{"formula": "AlGa3BAs5", "sg": "R3m", "case": "lattice fixed to that of Ga3AlBP5", "xc": "DFT-r2SCAN", "calculated direct gap Eg,dir [eV]": 0.538}
{"formula": "CoPb2I6", "sg": "C2/m", "xc": "rVV10", "formation enthalpy [eV/atom]": -0.7}
{"formula": "SnS2", "sg": "Fd-3m", "xc": "r2SCAN+rVV10", "remark": "doubtful: it includes the strain energy of another functional's geometry", "energy relative to the 1T phase [meV per atom]": 1.91}
{"formula": "Mg2CdS2O", "sg": "Cm", "xc": "DFT-PBEsol", "remark": "doubtful", "static dielectric constant ε0": 9}
{"formula": "Nb2Ti2ZrHfN6", "sg": "Amm2", "xc": "SevenNet-l3i5 (machine-learned potential)", "formation enthalpy [eV/atom]": -1.5}
{"formula": "ZnPb2SeTe2", "sg": "I-4m2", "xc": "DFT-r2SCAN", "average volume per atom [A^3/atom]": 38}
{"formula": "AuTi2C", "sg": "R3m", "xc": "HSE12s", "calculated E_gap [eV]": 0.0}
{"formula": "AgPdSr2", "sg": "P4/mmm", "xc": "DFT-r2SCAN", "lattice parameter a [Å]": 3.799, "unit cell dimension c [Å]": 7.635, "mass density [g cm⁻³]": 5.870, "nearest-neighbor distance averaged over all atoms [Å]": 3.263}
{"formula": "Ta2AsP", "sg": "Imm2", "xc": "SevenNet-0 (machine-learned potential)", "isotropic shear modulus μ (Hill approximation) [GPa]": 59.57, "VRH-averaged elastic modulus E [GPa]": 160.6, "Voigt-Reuss-Hill Poisson ratio ν_VRH": 0.348, "polycrystalline longitudinal elastic wave velocity vl [km/s]": 4.714, "polycrystalline transverse sound velocity [km/s]": 2.276, "θD from elastic constants [K]": 296.9}
{"formula": "MgNiO2", "sg": "Pmmm", "case": "-4.5% uniaxial strain along [001], other dimensions held", "xc": "DFT-r2SCAN", "net magnetization [Bohr magnetons per atom]": 0.0}
{"formula": "Ca5VO6", "sg": "C2/m", "case": "+2% uniaxial strain along [010]", "xc": "DFT-PBEsol", "remark": "not the ground state", "net magnetization [Bohr magnetons per atom]": 0.2}
{"formula": "rubidium hexafluorotantalate", "sg": "Fm-3m", "xc": "vdW-DF-C09", "remark": "doubtful", "effective mass of electrons [m0]": 7.74}